DFT results

HSE06 run on c-silicon, interstitial Au atom, charge 0, spin 1/2, about Td symmetry, nucleus: Si with 4 Si at 2.36 Å, 4.7 Å from the atom with the most spin, mean of 4 alike (remark: this charge is never the stable one; probably depends on the cell's size) finished: N↑ − N↓ in the atom's Voronoi cell = 0.003 electrons, site-projected net spin of s character (PAW sphere) = 0.002 electrons